Computed values

With CCSD(T) at the basis limit, we obtain for the oxidative addition of the H₃Si–SnH₃ bond to AlCl an insertion barrier ΔE‡ of 85.88 kJ/mol, a reaction energy E_rxn of -79.83 kJ/mol and a singlet–triplet splitting of the attacking species of 290.86 kJ/mol.
Calculations on the oxidative addition of the H₃Si–GeH₃ bond to SiH₂ with CCSD(T) (PySCF, basis: cc-pV(T+d)Z) yield an insertion barrier ΔE‡ of 17.26 kJ/mol.